{"formula": "Cd₆SSeTe₄", "sg": "P3m1", "case": "neutral Te vacancy (site 1 of 4), 36-atom simulation cell, with respect to the elemental phases", "xc": "PET-OMat-S+D3(BJ) (machine-learned potential)", "E_form [eV]": 2.2}
{"formula": "MnFe3Co", "sg": "Imm2", "xc": "r2SCAN", "electronic DOS in a window of about ±0.2 eV centered on the Fermi energy [states/eV per atom]": 0.860, "spin polarization around the Fermi energy [%]": -38.40, "maximum site-projected spin moment [μB]": 3.002}
{"formula": "MoNi₄V₈W₃", "sg": "I4/mmm", "xc": "HSE06", "electronic DOS in a window of about ±0.4 eV centered on the Fermi energy [states/eV per atom]": 0.864}
{"formula": "Rh₅Sr₂Zn₅", "sg": "Pmmm", "case": "neutral interstitial Ar atom, supercell of 24 atoms", "xc": "r2SCAN", "electronic DOS in a window of about ±0.4 eV centered on the Fermi energy [states/eV per atom]": 0.551}